Calculated properties

According to r2SCAN, Ti5NbSb2 (P-4m2) has a V$_{zz}$(Nb) of 2.88 ×10²¹ V/m², a quadrupole asymmetry parameter for niobium of 0.00, a Nb quadrupolar coupling constant C$_Q$ (absolute value) of 22.3 MHz, a highest ν$_{NQR}$(Nb) of 3.72 MHz, a V$_{zz}$(Sb) of 0.71 ×10²¹ V/m² and a quadrupole asymmetry parameter for antimony of 0.89. According to r2SCAN, AgZn$_6$Ga$_{12}$ (R-3) has a V$_{zz}$(Ag) of 8.55 ×10²¹ V/m², a quadrupole asymmetry parameter for silver of 0.00, a V$_{zz}$(Zn) of 2.92 ×10²¹ V/m², a quadrupole asymmetry parameter for zinc of 0.67, a Zn quadrupolar coupling constant C$_Q$ (absolute value) of 8.62 MHz and a highest ν$_{NQR}$(Zn) of 2.41 MHz.